DFT results

Within MACE-MPA-0+D3(BJ) (machine-learned potential), BiSbTe3 in P21/m (+0.5% isotropic strain within the (001) plane) is found to have a mean atomic volume of 33 Å^3/atom. Within DFT (PBE), zinc-blende CdSe in F-43m (+0.5% [110] uniaxial strain) is found to have a strain energy per atom of 0.097 meV per atom and a uniaxial stress (tension positive) of 0.208 GPa. Within WC, CoGe2 in P-3m1 (P = 4 GPa) is found to have a density of states N(E) averaged over approximately EF ± 0.2 eV of 0.609 states/eV per atom and an average Fermi velocity of 3.989 10⁵ m/s. NiCrTe2 in P-3m1 (-1.5% [11-20] uniaxial strain) was studied in DFT (PBE), where its density of states N(E) averaged over approximately EF ± 0.2 eV equals 0.616 states/eV per atom, its average Fermi velocity equals 3.949 10⁵ m/s, its spin polarization around the Fermi energy equals 36.64 %, its maximum local spin moment equals 2.639 μB, its strain energy per atom equals 0.782 meV per atom and its uniaxial stress (tension positive) equals -0.989 GPa. Sc2GaAlO6 in Cm was studied in DFT (PBE), where its lattice parameter a equals 12.25 Å, its unit cell dimension b equals 3.202 Å, its lattice parameter c equals 5.838 Å, its density equals 4.123 g cm⁻³, its mean nearest-neighbour distance equals 1.912 Å and its angle β between the conventional lattice vectors a and c equals 96.10 deg. Al2GaB2N5 in R3m was studied in revPBE, where its CBM effective mass equals 0.41 mₑ. Within HSE06@PBE, Rb3NbO8 in I-42m is found to have a computed bandgap of 5.1 eV. cubic GaMn3 in Fm-3m (+4.5% [110] uniaxial strain) was studied in DFT (PBEsol), where its mean atomic volume equals 12 Å^3/atom. In2AsAl2N5 in R3m was studied in DFT (PBEsol), where its density equals 5.462 g cm⁻³, its mean nearest-neighbour distance equals 1.976 Å, its lattice parameter a equals 3.400 Å, its lattice parameter c equals 39.03 Å and its ⟨d⟩ from the As site to its 4 NNs equals 1.957 Å. Within DFT (PBE), Pt4PbBi2Sb in Pmm2 is found to have a density of states N(E) averaged over approximately EF ± 0.2 eV of 0.453 states/eV per atom. FeCuSeTe in Pmm2 (+1.6% isotropic strain within the (001) plane) was studied in rev-vdW-DF2, where its computed bandgap equals 0.0 eV. PtAgCuAl in Pmmm (at 3 GPa) was studied in PET-MAD-S 1.6 (machine-learned potential), where its mean atomic volume equals 14 Å^3/atom.